Calculated properties

- Ru substituting for Al at the (211) twin boundary in θ-CuAl2, most stable site, one solute atom per 0.74 nm²: r²SCAN shortest Ru-Al distance from the solute 2.48 Å, shortest Ru-Cu distance from the solute 2.73 Å, Bader charge of the Ru solute -2.52 e, Voronoi volume of the Ru solute 14.9 Å³